Calculated properties

Crystal	Symmetry	Theory	Calculated band-gap energy [eV]
MoReS4	#12	PBEsol+DMFT	0.00